First-principles data

Crystal & Symmetry & System & Theory & Curie point from molecular-field theory with force-theorem exchange constants [K] \\
\hline
Mn$_{2}$Co$_{13}$Be$_{3}$Si$_{2}$ & I4/mmm, No. 139 & transition: Curie & PBE force theorem, mean field & 1293 \\